Simulation summary

Crystal, System, Method, B-Cl bond distance (bond that forms during the reaction) [Å], Mayer bond order of the new B–Cl bond made by the reaction
intermediate in the gas-phase ligand metathesis SnCl₂ + BBr₃ → SnBrCl + BBr₂Cl, "singlet state, after bond formation but before bond cleavage", ωB97X-D3(BJ), 1.90, 0.93
transition state of the gas-phase ligand exchange NiH(tmeda)Cl + BH3 → NiH2(tmeda) + BH2Cl, "triplet path, step 1 of 2; tmeda: tetramethylethylenediamine", ωB97X-D3(BJ), 4.08, 0.03